CCSD(T)//ωB97X-D3(BJ) gives the gas-phase ion-pair process e⁻ + GeO(OH) → GeO⁺ + OH⁻ + e⁻ (remark: not checked against measurements) a thermochemical threshold energy at 0 K of 10.82 eV.
transition-state theory on r2SCAN+rVV10 gives the etch step (*O)(*Si)(*SiF)SiF + HF(g) → (*O)(*SiF)SiF2 + *SiH (HF breaking the Si-Si back bond; O inserted in one of its back bonds) on dimerized Si(100)-(2×1) with one terminal Si-F bond per dimer atom (1.18 nm² surface cell) (remark: this method missed its lab check on barriers) a log10 of the rate of crossing the barrier in s⁻¹ (from the gas at 1 Torr, per free site, 25 °C) of -14.7, a log10 of the rate of crossing the barrier in s⁻¹ (from the gas at 1 Torr, per free site, 250 °C) of -7.1, a log10 of the rate of crossing the barrier in s⁻¹ (from the gas at 1 Torr, per free site, 600 °C) of -2.9, a log10 of the rate constant of crossing the barrier in s⁻¹ (from the adsorbed state, 25 °C) of -12.7, a log10 of the rate constant of crossing the barrier in s⁻¹ (from the adsorbed state, 250 °C) of -2.1 and a log10 of the rate constant of crossing the barrier in s⁻¹ (from the adsorbed state, 600 °C) of 3.6.
r2SCAN-D4//ωB97X-D3(BJ) gives gas-phase MnBr3 fragmenting into MnBr2 and atomic bromine (remark: not checked against measurements) a bond dissociation energy at 0 K of 1.74 eV.
ωB97M-V/SMD//B3LYP-D4 gives the transition state in the aqueous cleavage of the Ge-H bond of GeH2(GeH3)-H (a cluster model of germanium) by water (3 further explicit waters, in pure water, direct path with no adduct; at this point: Ge-O forms, Ge-H breaks and 4 H transfers) a Ge-H Wiberg bond order (bond to the leaving group) of 0.53, an intrinsic atomic orbital charge on the central Ge of 0.47 e, an intrinsic atomic orbital charge on the leaving H of -0.29 e and a Ge-O Wiberg bond order (forming bond) of 0.38.